Calculated properties

When Ru2Si [Fm-3m, #225] is calculated with r2SCAN meta-GGA, the formation energy per atom is -0.14 eV atom⁻¹.

When IrSiS [P21/c, #14] is calculated with r²SCAN+rVV10, the net spin moment is 0.00 μB/atom.

We ran r2SCAN meta-GGA on Cu3TaPo4 [Pc, #7] and found that its mean atomic volume is 27.3 A^3/atom.

We ran r²SCAN+rVV10 on Cu2Se3 [Fdd2] and found that its formation energy per atom is -0.06 eV atom⁻¹.

When MoSrO4 [P21/c, #14] is calculated with r²SCAN+U, the shear modulus is 37 GPa and the Young modulus is 95 GPa. In experiments on MoSrO4 (I41/a), the shear modulus is 33 GPa and the Young's modulus is 87 GPa.

When Ni4La3P4 [Immm, #71] is calculated with r2SCAN meta-GGA, the minimum over directions of the phonon-limited resistivity ρ at room temperature (r2SCAN, with SOC correction if any) is 80.01 μΩ·cm.

When Cu4PbSrO4 [P21/c, #14] (temperature: 300) is calculated with r²SCAN+U, the κ_L along c at room temperature (r2SCAN+U, phonon BTE) is 1.37 W/m-K.

When VNbLaBaO6 [I-4, #82] is calculated with r2SCAN meta-GGA, the formation energy per atom is -3.18 eV atom⁻¹.